First-principles data

With DFT-HSE06, we obtain for a Sb atom occupying a S lattice site in Y<sub>2</sub>SSe<sub>2</sub> in #63 (1 out of 6) (remark: doubtful) a net spin moment of the cell of 0.000 μB and a largest spin moment on one atom of 0.000 μB.
With DFT-PBEsol, we obtain for a Ga atom occupying a Fe lattice site in Cs<sub>3</sub>FeBr<sub>5</sub> in #140 (1 out of 4) a net spin moment of the cell of 11 μB and a largest spin moment on one atom of 3.176 μB.
With mTASK, we obtain for a Rb atom occupying a Ba lattice site in Ba<sub>2</sub>LaTaO<sub>6</sub> in #12 (Rb doping level: 25%) a net spin moment of the cell of 1 μB and a largest spin moment on one atom of 0.603 μB.
Calculations on a Ca atom occupying an In lattice site in hexagonal InGaO<sub>3</sub> in #194 (1 out of 6) with TPSS yield a net spin moment of the cell of 1 μB and a largest spin moment on one atom of 0.067 μB.
With DFT-HSE06, we obtain for a neutral interstitial F atom in Sr<sub>2</sub>AgAuO<sub>4</sub> in #12 (24-atom simulation cell) (remark: doubtful) a net spin moment of the cell of 1 μB.
Calculations on a B atom occupying a Si lattice site in langasite Ba<sub>3</sub>Fe<sub>3</sub>Si<sub>2</sub>NbO<sub>14</sub> (1 out of 4) with DFT-PBEsol (remark: not the ground state) yield a net spin moment of the cell of 29 μB and a largest spin moment on one atom of 3.665 μB.
With DFT-PBEsol, we obtain for a Si atom occupying a P lattice site in chalcopyrite zinc tin phosphide in #122 (1 out of 16) (remark: doubtful) a net spin moment of the cell of 0.162 μB and a largest spin moment on one atom of 0.034 μB.
Calculations on Sn substituting for Ga in chalcopyrite CuGaS2 in I-42d (1 in 8) with DFT-PBEsol (remark: doubtful) yield a net spin moment of the cell of 0.094 μB and a largest spin moment on one atom of 0.013 μB.
Calculations on a neutral F vacancy defect in Li<sub>2</sub>CrO<sub>2</sub>F in #164 (24-atom simulation cell) with r²SCAN+rVV10 (remark: not the ground state) yield a net spin moment of the cell of 13 μB and a largest spin moment on one atom of 2.603 μB.
With DFT-PBEsol, we obtain for a Mn atom occupying a Hf lattice site in ordered Hf<sub>0.5</sub>Ti<sub>0.5</sub>Rh<sub>3</sub> in #123 (1 out of 4) (remark: doubtful) a net spin moment of the cell of 1.302 μB.
With PBEsol+SOC, we obtain for a Co atom occupying a Hg lattice site in montroydite (mercuric oxide) (1 out of 16) a net spin moment of the cell of 2.995 μB, a largest spin moment on one atom of 2.463 μB and a largest orbital moment on one atom, in size of 0.227 μB.
With DFT-PBEsol, we obtain for a neutral Ti-on-Ru antisite (site 2 of 3) in Ti2Ru3Sb2 in R3m (28-atom cell) (remark: doubtful: the cell isn't fully relaxed) a net spin moment of the cell of 2.246 μB and a largest spin moment on one atom of 0.841 μB.
With DFT-PBEsol, we obtain for a neutral Ru antisite on the As site in RuAsP in #10 (24-atom simulation cell) a net spin moment of the cell of 0.989 μB and a largest spin moment on one atom of 0.483 μB.
Calculations on an Ir atom occupying an Os lattice site in Li<sub>4</sub>OsH<sub>6</sub> in #167 (1 out of 4) with DFT-HSE06 (remark: doubtful) yield a net spin moment of the cell of 0.250 μB and a largest spin moment on one atom of 0.061 μB.
Calculations on Hg substituting for Al (site 3 of 6) in MnCu3Al6 in P3m1 (1 in 24) with DFT-HSE06 (remark: doubtful) yield a net spin moment of the cell of 10.84 μB.
Calculations on a neutral Ni antisite on the S site in AgNiSO<sub>4</sub>F in #2 (32-atom simulation cell) with MS-PBEl yield a net spin moment of the cell of 2 μB and a largest spin moment on one atom of 1.692 μB.
Calculations on a Br atom occupying a Te lattice site in Cs<sub>2</sub>PdSeTe in #8 (1 out of 7) with r²SCAN+D3(BJ) yield a net spin moment of the cell of 1 μB and a largest spin moment on one atom of 0.427 μB.
Calculations on a neutral S antisite on the Se site (site 7 of 7) in ordered VPtS<sub>0.5</sub>Se<sub>3.5</sub> in #6 (24-atom simulation cell) with HSE06+D3(BJ) yield a net spin moment of the cell of 4 μB and a largest spin moment on one atom of 1.368 μB.
Calculations on a Sn atom occupying a Bi lattice site in Ca<sub>2</sub>BiTaO<sub>6</sub> in #148 (1 out of 4) with DFT-r2SCAN (remark: doubtful) yield a net spin moment of the cell of 0.407 μB and a largest spin moment on one atom of 0.100 μB.
With DFT-PBEsol, we obtain for an Au atom occupying a Sc lattice site (site 1 of 2) in Y<sub>3</sub>ScO<sub>6</sub> in #148 (1 out of 4) a net spin moment of the cell of 2 μB and a largest spin moment on one atom of 0.847 μB.
With DFT-r2SCAN, we obtain for a neutral As antisite on the Ag site in CaAgAsO<sub>4</sub> in #63 (28-atom simulation cell) a net spin moment of the cell of 2 μB and a largest spin moment on one atom of 0.691 μB.
Calculations on an Au atom occupying a Pt lattice site in BaSrPt in #216 (1 out of 8) with DFT-r2SCAN (remark: doubtful) yield a net spin moment of the cell of 0.500 μB and a largest spin moment on one atom of 0.047 μB.
Calculations on a Co atom occupying a Ni lattice site in PdNiF<sub>6</sub> in #148 (1 out of 4) with SCAN+rVV10 yield a net spin moment of the cell of 9 μB and a largest spin moment on one atom of 2.741 μB.
With DFT-PBEsol, we obtain for a neutral Ni vacancy defect in layered perovskite Rb<sub>2</sub>NiF<sub>4</sub> (28-atom simulation cell) a net spin moment of the cell of 0.000 μB and a largest spin moment on one atom of 1.206 μB.